First-principles data

r2SCAN, with a core hole gives K4Cu2Te5 in Imm2 (element: Te) a mean EB(Te 3d5/2) with the core hole included of 572.71 eV and a span of 3d5/2 XPS binding energies over all tellurium sites of 1.03 eV. r2SCAN, with a core hole predicts that Al2SnTe4 in R-3m (element: Te) has a mean EB(Te 3d5/2) with the core hole included of 572.79 eV and a span of 3d5/2 XPS binding energies over all tellurium sites of 1.21 eV. r2SCAN, with a core hole predicts that Pb2Al2Te5 in P-3m1 (element: Te) has a mean EB(Te 3d5/2) with the core hole included of 572.55 eV and a span of 3d5/2 XPS binding energies over all tellurium sites of 1.58 eV.